v2-sregTM run on tetragonal Pr2Fe2O3Se2 [I4/mmm], -3% (001) biaxial strain finished: DOS within ~0.2 eV of EF = 0.800 states/eV per atom, spin polarization P close to the Fermi level = 74.86 %, largest on-site spin moment = 2.999 Bohr magnetons
rVV10 run on Zr2InN [P63/mmc] finished: DOS within ~0.2 eV of EF = 0.430 states/eV per atom
r2SCAN run on tetragonal Ti2CuAl2 intermetallic [I4mm] finished: DOS within ~0.2 eV of EF = 0.609 states/eV per atom
PBEsol run on tetragonal Sr2Pt3AuGa4 intermetallic [P-4m2], +2% (001) biaxial strain finished: DOS within ~0.2 eV of EF = 0.484 states/eV per atom, elastic strain energy = 2.400 meV/atom, mean in-plane stress (negative in compression) = 0.999 GPa
PBEsol run on TaCrW2C3 [R3m], at 3 GPa finished: DOS within ~0.2 eV of EF = 0.539 states/eV per atom
PBEsol run on cubic NiCo2 intermetallic [Fd-3m] finished: DOS within ~0.2 eV of EF = 1.472 states/eV per atom, spin polarization P close to the Fermi level = -77.30 %, shear modulus (VRH average) = 79.76 GPa, VRH-averaged elastic modulus E = 212.0 GPa, C11 = 291.2 GPa, C12 = 164.5 GPa
SOGGA run on tetragonal SrMoPO2 [P4/mmm] finished: DOS within ~0.2 eV of EF = 0.314 states/eV per atom
optB88-vdW run on ScCu3O6 [Cmmm] finished: DOS within ~0.2 eV of EF = 0.670 states/eV per atom
HSE06 run on tetragonal CaFe2Si2 (calcium iron silicide) [I4/mmm] finished: DOS within ~0.2 eV of EF = 0.372 states/eV per atom, spin polarization P close to the Fermi level = -32.94 %, largest on-site spin moment = 1.491 Bohr magnetons
PBEsol run on trigonal Ti3Mo3C4 (titanium molybdenum carbide) [P3m1] finished: DOS within ~0.2 eV of EF = 0.731 states/eV per atom
SCAN run on YGe2 [Cmcm] finished: DOS within ~0.2 eV of EF = 0.420 states/eV per atom
PBEsol run on orthorhombic Sr2AuZn3 intermetallic [Imm2] finished: DOS within ~0.2 eV of EF = 0.644 states/eV per atom
r2SCAN run on Zr2TiRh3 [Immm] finished: DOS within ~0.2 eV of EF = 0.442 states/eV per atom
r2SCAN+rVV10 run on orthorhombic Ag2InBi3 intermetallic [Amm2] finished: DOS within ~0.2 eV of EF = 0.393 states/eV per atom
HISS run on CoSn4 [Ccce] finished: DOS within ~0.2 eV of EF = 0.224 states/eV per atom
LDA run on rhombohedral VZrCN [R3m], uniaxial [0001] strain of -1% finished: DOS within ~0.2 eV of EF = 0.466 states/eV per atom, average band velocity magnitude at EF = 3.920 10⁵ m/s